Computed values

## *RuOF<sub>4</sub> + *B → *RuOF<sub>3</sub> + *BF on Ru(0001)
optB88-vdW//rev-vdW-DF2 results
remark: the same calculation in rev-vdW-DF2 missed its lab check; a lower path, on which other bonds change too, may exist
activation barrier from reactants adsorbed at infinite separation: 1.00 eV